| Compound | Space group | System | Functional | Result |
|---|---|---|---|---|
| AlNb2C | R-3m, no. 166 | - | DFT-PBEsol | lowest Γ-point phonon frequency excluding acoustic modes (imaginary reported as negative) 170.6 1/cm |
| Pd2CaRaO6 | P3m1, no. 156 | - | PET-MAD-S 1.6 (machine-learned potential) | lowest Γ-point phonon frequency excluding acoustic modes (imaginary reported as negative) -98.97 1/cm |
| NbGe2 | I4/mmm, no. 139 | - | DFT-PBEsol | lowest Γ-point phonon frequency excluding acoustic modes (imaginary reported as negative) 163.4 1/cm |
| Mg2C3 | C2/m, no. 12 | biaxially strained by -1.5% in the (100) plane | HISS | lowest Γ-point phonon frequency excluding acoustic modes (imaginary reported as negative) 250.4 1/cm |
| IrPtSi2 | Pmc21 | - | PET-OMat-S (machine-learned potential) | lowest Γ-point phonon frequency excluding acoustic modes (imaginary reported as negative) 51.02 1/cm |
| Nb2PdS4Se2 | C2/m, no. 12 | uniaxial [010] strain of +0.5% | r2SCAN+D3(BJ) | lowest Γ-point phonon frequency excluding acoustic modes (imaginary reported as negative) 78.60 1/cm |
| Ga2MgS2Te2 | C2, no. 5 | - | PET-OMAD-S+D3(BJ) (machine-learned potential) | lowest Γ-point phonon frequency excluding acoustic modes (imaginary reported as negative) 60.68 1/cm |
| Mg3Te2S | Cc, no. 9 | biaxially strained by +0.75% in the (001) plane | DFT-PBEsol | lowest Γ-point phonon frequency excluding acoustic modes (imaginary reported as negative) 42.69 1/cm; average electronic part of the relative permittivity 5.304; n_avg (long-wavelength limit, mean over directions) 2.303 |